First-principles data

Formula	Symmetry	Theory	Remark	Formation energy from the elements [eV per atom]
HfMoCP	P3m1	PBE	doubtful: it includes the strain energy of another functional's geometry	-0.48
ErNd2Ni3Ga8	Immm	PBE	-	-0.55
Cd2Bi2O7	Fd-3m	PBE	-	-0.86
Ga2TeS	R-3m	PBEsol	-	-0.32
BaPbF4	R-3m	r2SCAN	-	-3.40
ZnGeN2	P-6m2	LDA	-	0.41
InGaTe3	R32	PBE	doubtful: it includes the strain energy of another functional's geometry	-0.16
MgGe2PbO5	P3m1	r2SCAN+rVV10	doubtful: it relaxed to a cell whose proportions differ from the given one's by over 8%	-1.18